crystal & space group & case & functional & remark & result \\
\hline
gaseous CBr2I & - & name: dibromoiodomethyl radical & G0W0@ωB97X-D3(BJ)//ωB97X-D3(BJ) & not checked against measurements & IE of occupied level 7, numbered from the top with degenerate levels merged 11.5 eV; IE of occupied level 8, numbered from the top with degenerate levels merged 12.8 eV; IE of occupied level 9, numbered from the top with degenerate levels merged 13.8 eV; IE of occupied level 10, numbered from the top with degenerate levels merged 14.2 eV; IE of occupied level 11, numbered from the top with degenerate levels merged 14.5 eV; IE of occupied level 12, numbered from the top with degenerate levels merged 14.8 eV \\
shorted FeCAP made of (001)-oriented Pca21 Hf$_{0.5}$Zr$_{0.5}$O$_2$ and (111)-oriented, titanium-terminated TiN electrodes & - & 8 cation planes thick, ordered alloy, rock-salt TiN strained to fit the film, abrupt single-domain model, polarization counted from cubic fluorite, with Ta in place of all the outermost cations and 1/2 O added for each outermost cation at its top interface, polarized toward the top interface, planes counted from the interface that the polarization points away from & r2SCAN+rVV10 & not checked against measurements & out-of-plane polar cation–anion displacement in cation layer 2 0.28 Å; out-of-plane polar cation–anion displacement in cation layer 3 0.29 Å; out-of-plane polar cation–anion displacement in cation layer 4 0.30 Å; out-of-plane polar cation–anion displacement in cation layer 5 0.30 Å; out-of-plane polar cation–anion displacement in cation layer 6 0.31 Å; out-of-plane polar cation–anion displacement in cation layer 7 0.31 Å \\
dried non-crystalline SiO$_2$ with strained, surface-exposed Si and free OH at an areal density of 1.4 nm⁻² & - & N atom (in C2H8NSi; bonded to 2 C and Si) of reacted SiH3(NMe2) (split into C2H8NSi (on O) and H (on Si)), areal coverage of 0.69 per square nanometer & r2SCAN on r2SCAN+rVV10 geometries & one small patch, and a learned potential made the glass; the surface is metastable, as it has a lower form; other products may be lower & ground-state Bader charge of N -1.57 e; Q$_{Bader}$ of N (final state, incl. core-hole charge) -1.34 e; adsorbate's uptake of Bader electrons in response to core ionisation (overstates the charge transfer) 0.11 \\
molybdenum phosphide & P$\bar{6}$m2 & unsupported 1.11-nm-thick nanosheet with (0001) faces, made, conduction along [1$\bar{1}$00] at 300 K, ordered array of 5.5 chlorine adatoms per nm² on the upper face of 7 atomic layers ending in molybdenum on both sides & PBEsol on rescaled r2SCAN geometries & not checked against measurements; the adsorbed atoms are so close that they probably repel and overlap & ballistic conductance per unit width 9.74 G₀/nm; ballistic conductance per unit area 0.683 ×10¹⁵ S/m²; ballistic conductance per unit area relative to bulk 1.10; bulk-normalized conductivity (CRTA, same τ as bulk) 0.504; ballistic conductance normalized to the clean-film value in the same crystallographic direction 0.981 \\
sapphire (alumina) & - & aluminum-site zinc complexed with aluminum-site germanium (Zn$_{\mathrm{Al}}$–Ge$_{\mathrm{Al}}$), charge -1, spin 1/2, about C3 symmetry, nucleus: O with 3 Al at 1.82 to 1.93 Å and 1 Ge at 2.07 Å, 2.07 Å from the atom with the most spin, mean of 3 alike & r2SCAN on HSE06 geometries & this charge is never the stable one; in a test radical the isotropic part was over 25% off the all-electron value & isotropic hyperfine parameter a for ¹⁷O -136 MHz; electron–nuclear dipolar coupling constant T for ¹⁷O (A∥ = A$_{iso}$ + 2T) -19.2 MHz \\
reconstructed clean monoclinic HfO$_2$(001) in which each replaced O then gave way to 2 F, at 2.8 per nm² & - & recoil ejection of HfF3 from the surface, collective outward surface-normal recoil of 30.52 eV on HfF$_3$ with its co-shared ligands, 4 Hf-O and 3 F-Hf substrate bonds, Hf 1.60 Å below the highest atom, 1.06 nm² cell, 0 K, one trajectory & r2SCAN molecular dynamics & - & ΔE$_{pot}$ at 10.26 fs 2.48 eV; ΔE$_{pot}$ at 21.46 fs 5.64 eV; ΔE$_{pot}$ at 33.05 fs 7.45 eV; ΔE$_{pot}$ at 47.65 fs 9.27 eV; ΔE$_{pot}$ at 61.62 fs 12.12 eV; ΔE$_{pot}$ at 76.5 fs 13.44 eV \\
amorphous Ti$_{35}$Al$_{15}$N$_{50}$ with one added V atom & - & atom relaxed after insertion at the largest voids, unweighted mean over sites & RPBE on r2SCAN geometries & not checked against measurements; a learned potential made the glass & E$_{sol}$ (ref. bulk V) 0.61 eV \\
N on O's site near the interface of amorphous HfO2 on amorphous InGaZn4O7 & - & 4.0 Å into the amorphous InGaZn4O7 from interface 2, at a site bonded to 1 Ga + 2 Zn & HISS & one site in one model; includes a wider rearrangement of the stack; not converged with the cell's size; an unsure charge correction; the same calculation in HSE06 missed its lab check & E$_t$ − E$_v$ (+5/+2), a-InGaZn$_4$O$_7$ 2.22 eV \\
gaseous Y(NMe2)2(OH) & - & name: bis(dimethylamido)(hydroxo)yttrium & ωB97M-V//ωB97X-D3(BJ) & - & N 2p component of the MO emptied upon vertical ionization 72 %; H 1s component of the MO emptied upon vertical ionization 18 %; Y 4d component of the MO emptied upon vertical ionization 4 %; r$_{rms}$ of the orbital vacated on vertical ionisation 1.7 Å \\
4H-silicon carbide & - & carbon monovacancy complexed with silicon-site aluminum (V$_{\mathrm{C}}$–Al$_{\mathrm{Si}}$), on a hexagonal C lattice site and a quasi-cubic Si lattice site, total spin moment 1 μB in the 0 charge state and 0 μB in the -1 charge state & HSE06 + one-dimensional multiphonon theory & the spin is unsure; such values missed their lab check badly, and real capture can be far faster & direct multiphonon electron capture cross-section at 300 K, charge state 0 1.7e-14 cm²; direct multiphonon electron capture cross-section at 150 K, charge state 0 2e-14 cm²; direct multiphonon electron capture cross-section at 450 K, charge state 0 1.7e-14 cm²; C$_n$ (300 K, direct multiphonon capture, defect charge q = 0 before capture) 3.3e-07 cm³/s; apparent activation energy for thermally activated electron capture, from σ$_n$(T) near 300 K, capture at charge 0 0.00 eV \\
ordered Sc$_{0.125}$Al$_{0.875}$N & Cm & scandium-site calcium (Ca$_{\mathrm{Sc}}$), ordered alloy & DD-RSH-CAM & a lower state may be missing; this method missed its lab check & trap level E$_t$ − E$_v$ (+2/+1) 0.80 eV; trap depth E$_c$ − E$_t$ (+2/+1) 5.21 eV; trap level E$_t$ − E$_v$ (+1/0) 1.34 eV; trap depth E$_c$ − E$_t$ (+1/0) 4.67 eV; trap level E$_t$ − E$_v$ (0/-1) 1.94 eV; trap depth E$_c$ − E$_t$ (0/-1) 4.07 eV \\
bare (100) face of Si$_{0.5}$Ge$_{0.5}$ reconstructed into a p(2×2) pattern of tilted dimers & - & one impact of a neutral 35 eV Ar atom, θ = 0°, aim point 0.1 Å from the topmost Si, impact parameter 0.10 Å to an Si at depth 0.9 Å and 1.97 Å to an Ge at depth 3.1 Å, T = 0 K, depth positive below the host's top atom, negative above & r2SCAN molecular dynamics & the slab is thin for this impact; one trajectory, not a mean & projectile depth d(t = 38.6 fs) 0.05 Å; projectile depth d(t = 62.6 fs) 0.08 Å; projectile depth d(t = 111.4 fs) -0.41 Å; projectile depth d(t = 156.4 fs) -1.19 Å; projectile depth d(t = 204.4 fs) -2.32 Å; projectile depth d(t = 246.4 fs) -3.45 Å \\
a-InZnO (In:Zn = 5:1) & - & O atom (bonded to 1 In and 3 Zn; 2.56 Å from the defect) at an O vacancy with one H 2.8 Å away (charge -1; as H on metal; the missing O was bonded to 2 In and 1 Zn; the metals nearest to the vacant site are In at 1.8 Å, Zn at 1.9 Å, In at 2.5 Å, Zn at 2.7 Å and In at 3.6 Å) & LAK on r2SCAN geometries & such values missed their lab check; a learned potential made the glass; it may ionize in a larger cell; metals trap two of the electrons, and in HSE06 such forms are almost never as stable as charge +1 & NQCC C_Q for ¹⁷O 0.80 MHz \\
monoclinic zirconia & - & zirconium-site magnesium complexed with zirconium-site germanium (Mg$_{\mathrm{Zr}}$–Ge$_{\mathrm{Zr}}$), charge -2, atom: Ge with 6 O at 1.83 to 2.18 Å, part of the defect & DFT-r2SCAN & - & ground-state Bader charge of Ge 2.47 e \\
clean anatase TiO$_2$(101) & - & surface Ti atom (bonded to 5 O, and to Cl of the adsorbate; 0.8 Å below the adsorbate-free surface's top heavy atom; one of 3 alike) beside intact adsorbed HfCl4, areal coverage of 0.86 per square nanometer & r2SCAN+rVV10 & - & shortest Ti-O bond distance 1.84 Å; largest bonded Ti–O distance 2.01 Å; length of the Ti-Cl bond to the adsorbed species 2.48 Å \\
AlN(10-10), with one OH on each top Al and one H on each top N, after replacing 1.1 OH per nm² by Br & - & 0.93 nm² cell & HSE06//r2SCAN+rVV10 & the starting surface has a lower form & vacuum-referenced VBM of the slab's upper half -7.88 eV; lowest unoccupied state in the upper half of the slab, referenced to the vacuum level -2.01 eV \\